At the DFT (LDA) level, Ba2Ga (I4/mmm) shows a calculated band gap of 0.0 eV.
According to GLLB-SC, ordered Hg0.25Zn0.75Se (P-43m) (keeping the HgZn3S4 lattice) has a calculated band gap of 2.0 eV.
According to HSE03+SOC, Hf2CrIn (P4/mmm) (+1.6% [100] uniaxial strain) has a calculated band gap of 0.0 eV.
In the lab, CdS (F-43m) shows a band gap of 2.48 eV (cubic). According to B3PW91, hawleyite (cadmium sulphide) has a calculated band gap of 2.3 eV.
At the r²SCAN+rVV10 level, Mn3ZnS2Te2 (Pm) shows a calculated band gap of 1.5 eV.
According to WC, Cs2Sn2Cl5I (Amm2) (+1% biaxial strain in the (001) plane) has a calculated band gap of 1.4 eV.
According to DFT-HSE06, Fr4Na4TeSe3 (I4mm) has a calculated band gap of 2.5 eV.
According to rVV10, magnesium sulphide (MgS) (C2/m) has a calculated band gap of 2.6 eV.
According to PBEsol+DMFT, CaCo2Si2 (I4/mmm) (+2.4% biaxial strain in (001), no Poisson relaxation) has a calculated band gap of 0.0 eV.
At the HSE06+D3 level, Sr2TeI2 (P-3m1) (+2% isotropic strain within the (0001) plane) shows a calculated band gap of 3.6 eV.
According to DFT-HSE06, molybdenum(VI) dichloride dioxide (MoO2Cl2) (Pmc21) has a calculated band gap of 3.2 eV.
At the GW (G₀W₀@r²SCAN) level, Pb2Zn2SSe3 (R3m) shows a calculated band gap of 0.9 eV.